Simulation summary

* YAlO3 (Pmc2_1, no. 26): PBEsol (remark: without LO-TO splitting) highest Γ-point phonon frequency 803 1/cm
* NaRhTe2 (P-3m1, no. 164): PBEsol atomic volume 24.8 Å3/atom
* EuPtAgGe2 (I-4m2, no. 119): SevenNet-0 (machine-learned potential) (remark: not the ground state) atomic volume 20.5 Å3/atom
* RhCo7 (Fm-3m, no. 225), in the RhCu7 lattice: LDA electronic density of states near the Fermi level (within about 0.2 eV) 1.391 states/eV per atom, spin polarization near the Fermi level -58.69 %, maximum local spin moment 1.831 Bohr magnetons
* InAlO3 (C2/m, no. 12): r2SCAN+D3(BJ) atomic volume 11.4 Å3/atom
* Ca2ZnO3 (P-3m1, no. 164): HSE06 atomic volume 12.3 Å3/atom
* Hg2Zn3Se4Te (R3m): MACE-MPA-0 (machine-learned potential) atomic volume 27.7 Å3/atom
* Na2PdPtP2S8 (Fmmm, no. 69): r²SCAN density ρ 3.315 g/cc, nearest-neighbor distance averaged over all atoms 2.245 Å, lattice parameter a 10.35 Å, unit-cell edge length b 10.39 Å, unit-cell parameter c 12.40 Å, average nearest-neighbor distance around Pd (CN = 4) 2.342 Å
* Ti3Co2Cu3 (P-62m, no. 189): PBEsol electronic density of states near the Fermi level (within about 0.2 eV) 0.657 states/eV per atom, Hill shear modulus 69.30 GPa, Hill-averaged Young's modulus 182.1 GPa, c11 267.9 GPa, c12 114.8 GPa, c13 119.9 GPa
* CuAlI4 (I-4, no. 82): PET-OMAD-S+D3(BJ) (machine-learned potential) (remark: without LO-TO splitting) highest Γ-point phonon frequency 322 1/cm
* BaO4IBr (Aea2): r2SCAN+D3(BJ)-ATM m_e* 0.71 m_0
* HgZn3Se2Te2 (Pm, no. 6): HSE06 lowest optical-branch frequency at the BZ center (negative for an imaginary mode) 29.47 1/cm